Simulation summary

* the aqueous cleavage of the Al-Sb bond of AlCl2(H2O)-SbH2 (a cluster model of AlSb) by H3PO4, 3 further explicit waters, etchant at 1 mol/L, a path on which the metal first binds the new group: r2SCAN-D4/SMD//B3LYP-D4 (remark: this method missed its lab check; the metal has fewer neighbors than in many solids, so may react far more easily than its film; the metal may hold too few waters; ωB97M-V's barriers on metals are below measured ones) largest free energy barrier at 25 °C measured from the reactants or any preceding minimum 34.8 kJ mol⁻¹, log10 k (Eyring, per bond, k in s⁻¹, 25 °C, 1 M etchant) 6.7